We ran AM05 on RbLaTi₂S₆ in #123 and found that its DOS near E$_F$ (about ±0.2 eV) is 0.221 states/eV per atom.
When NiPb$_2$N$_2$ in I4/mmm, tetragonal is calculated with TPSS, the DOS near E$_F$ (about ±0.2 eV) is 0.741 states/eV per atom.
We ran LDA on GeSb$_2$Se$_2$Te$_2$ in R-3m, rhombohedral (-3% biaxial strain in the (0001) plane) and found that its DOS near E$_F$ (about ±0.2 eV) is 0.236 states/eV per atom, its strain energy E$_s$ is 9.952 meV atom⁻¹ and its average in-plane stress (tensile positive) is -1.786 GPa.
When SnV$_6$Sb in Pm-3, cubic (+2% biaxial strain in the (110) plane) is calculated with WC, the DOS near E$_F$ (about ±0.2 eV) is 0.983 states/eV per atom.
We ran PBE on WTaC$_2$ in P3m1, trigonal (-3.6% uniaxial strain along [1-100]) and found that its DOS near E$_F$ (about ±0.2 eV) is 0.625 states/eV per atom, its mean Fermi velocity ⟨v$_F$⟩ is 3.194 10⁵ m/s and its stress along the uniaxial loading direction (positive for tension) is -2.901 GPa.
We ran PBEsol on SnIn$_3$Cu$_2$ in Amm2, orthorhombic (at 3 GPa) and found that its DOS near E$_F$ (about ±0.2 eV) is 0.364 states/eV per atom.
When NbTaP$_2$ in Pmm2, orthorhombic is calculated with r²SCAN+rVV10, the DOS near E$_F$ (about ±0.2 eV) is 0.164 states/eV per atom.
We ran rev-vdW-DF2 on VNbSe4 in P-6m2 and found that its DOS near E$_F$ (about ±0.2 eV) is 0.698 states/eV per atom, its spin polarization near E$_F$ is -22.02 % and its largest on-site spin moment is 0.841 μ_B.
When YTaReZn in F-43m is calculated with PBE, the DOS near E$_F$ (about ±0.2 eV) is 0.721 states/eV per atom and the mean Fermi velocity ⟨v$_F$⟩ is 3.308 10⁵ m/s.
When B2 RuZr (+2.4% biaxial strain in the (001) plane, other dimensions held) is calculated with r2SCAN, the DOS near E$_F$ (about ±0.2 eV) is 0.273 states/eV per atom, the mean Fermi velocity ⟨v$_F$⟩ is 6.751 10⁵ m/s, the strain energy E$_s$ is 27.74 meV atom⁻¹ and the average in-plane stress (tensile positive) is 10.21 GPa.
When titanium monosilicide (TiSi) in Cmmm, orthorhombic (-3.6% uniaxial strain along [001], other dimensions held) is calculated with r2SCAN, the DOS near E$_F$ (about ±0.2 eV) is 0.518 states/eV per atom and the mean Fermi velocity ⟨v$_F$⟩ is 4.980 10⁵ m/s.
When Ni2RuCuAl2 in P-4m2 is calculated with PW91, the DOS near E$_F$ (about ±0.2 eV) is 0.825 states/eV per atom.
When Ta$_2$BiLiN$_4$ in I-4m2, tetragonal is calculated with PBEsol, the DOS near E$_F$ (about ±0.2 eV) is 0.338 states/eV per atom.
We ran PBEsol on cubic perovskite barium iridium trioxide and found that its DOS near E$_F$ (about ±0.2 eV) is 0.808 states/eV per atom.
When NiAs-type chromium monoantimonide (at 2.5 GPa) is calculated with PBE, the DOS near E$_F$ (about ±0.2 eV) is 0.575 states/eV per atom, the spin polarization near E$_F$ is 20.87 % and the largest on-site spin moment is 2.397 μ_B. Experimentally, CrSb (B8_1 (NiAs type), P63/mmc) at ambient pressure has an ordered moment of 2.7 μB (for Cr, given as 2S, below Neel point, neutron diffraction).
When SnAgIn$_2$ in P4/mmm, tetragonal is calculated with WC, the DOS near E$_F$ (about ±0.2 eV) is 0.433 states/eV per atom and the mean Fermi velocity ⟨v$_F$⟩ is 7.964 10⁵ m/s.
We ran RPBE on AlZnCuCo in P4mm, tetragonal (at 8 GPa) and found that its DOS near E$_F$ (about ±0.2 eV) is 0.416 states/eV per atom, its mean Fermi velocity ⟨v$_F$⟩ is 4.865 10⁵ m/s, its spin polarization near E$_F$ is 10.68 % and its largest on-site spin moment is 0.152 μ_B.
We ran BLYP on AgNiCoTi in P4mm, tetragonal and found that its DOS near E$_F$ (about ±0.2 eV) is 0.353 states/eV per atom, its mean Fermi velocity ⟨v$_F$⟩ is 2.616 10⁵ m/s and its largest on-site spin moment is 0.000 μ_B.
When NiCoIrNb in Pmmm, orthorhombic is calculated with r2SCAN, the DOS near E$_F$ (about ±0.2 eV) is 0.343 states/eV per atom, the mean Fermi velocity ⟨v$_F$⟩ is 4.303 10⁵ m/s, the spin polarization near E$_F$ is -42.29 % and the largest on-site spin moment is 1.164 μ_B.
When Pb$_2$CGe in P6$_3$mc, hexagonal (+3.6% uniaxial strain along [1-100], other dimensions held) is calculated with PBE, the DOS near E$_F$ (about ±0.2 eV) is 0.410 states/eV per atom, the strain energy E$_s$ is 6.447 meV atom⁻¹ and the stress along the uniaxial loading direction (positive for tension) is 2.287 GPa.
We ran PBEsol on MnAgK$_2$F$_6$ in Fm-3m, cubic and found that its DOS near E$_F$ (about ±0.2 eV) is 0.197 states/eV per atom, its spin polarization near E$_F$ is 100 % and its largest on-site spin moment is 3.753 μ_B.
When Ni$_2$Ti$_2$GeSi$_3$ in Pm, monoclinic is calculated with PBEsol, the DOS near E$_F$ (about ±0.2 eV) is 0.572 states/eV per atom.
We ran r2SCAN on CsCl-type CoHf (remark: doubtful) and found that its DOS near E$_F$ (about ±0.2 eV) is 0.397 states/eV per atom, its mean Fermi velocity ⟨v$_F$⟩ is 5.632 10⁵ m/s and its spin polarization near E$_F$ is 63.61 %.
When Sn$_2$GeSi in Pmm2, orthorhombic is calculated with TPSS (remark: doubtful), the DOS near E$_F$ (about ±0.2 eV) is 0.057 states/eV per atom.